DFT results

PBEsol gives arsenic incorporated on the silicon sublattice (AsSi) (8-fold site) in BaPd₆Si₄ (P-6m2) (substituted fraction x = 1/12) a substitution energy of 0.42 eV.